Calculations on PtMn2Ni2 in P4/n (2 + 2 superlattice) with PBEsol yield a volume of 11.3 Å³/atom. Calculations on AlInCu2S2TeSe in P1 (superlattice with a 3 + 3 repeat) with r2SCAN yield a volume of 22.6 Å³/atom. Calculations on the titanium aluminum gallium oxide Ti4AlGaO2 in P-6m2 (superlattice with a 1 + 1 repeat) with BEEF-vdW yield a volume of 13.1 Å³/atom. With r2SCAN+D3(BJ), we obtain for TaSeS in R3m (superlattice with a 1 + 1 repeat) a volume of 21.0 Å³/atom.